Calculated properties

[PBEsol] CaPtH2 [R-3m]: heat of formation = -0.56 eV per atom
[PBEsol] CoNiZnSn [F-43m]: net spin moment = 0.15 μ_B/atom
[PBEsol] In2GaAlAs4 [R3m]: atomic volume = 25.4 Å³/atom
[r2SCAN+D3(BJ)] Sr2GaBiO6 [C2/m], on the lattice of Sr2AuBiO6 (remark: doubtful): direction-averaged optical dielectric constant = 4.493, zero-frequency electronic refractive index (directional average) = 2.120
[r2SCAN] Au2Ge2BiSb [Pm]: unit cell dimension a = 5.016 Å, ρ = 10.59 g/cc, mean NN distance = 2.695 Å, shortest Ge nearest-neighbour distance = 2.603 Å, first-shell Ge bond distance (max.) = 2.659 Å
[rVV10] Mo2SSeTe2 [R3m], +2.4% biaxial strain in the (0001) plane (remark: doubtful: the gap is so narrow that the bands may be crossed or inverted): calculated minimum vertical band gap = 0.682 eV
[HSE06+D3] LaHBrI [R3m], at 2 GPa: atomic volume = 25.9 Å³/atom
[HSE06] HgN2 [C2/m]: calculated minimum vertical band gap = 1.382 eV
[MACE-MPA-0 (machine-learned potential)] Ta3WNi2 [Fmm2]: bulk elastic modulus = 255 GPa
[r2SCAN] delafossite AgAlO2 [R-3m]: direction-averaged optical dielectric constant = 5.311, zero-frequency electronic refractive index (directional average) = 2.304
[PBEsol] Mg2Hf2AsP3 [Pm], at 6 GPa: calculated band gap E_g = 0.00 eV
[r2SCAN] Mg3Au2Cu [Cmmm]: atomic volume = 16.8 Å³/atom